rev-vdW-DF2 gives Ru(acac)2 on RuAl(110) with a mixed Al/Ru termination (acac: acetylacetonate) a longest Ru-O bond length within the adsorbate of 2.11 Å and a longest C-O bond length within the adsorbate of 1.41 Å.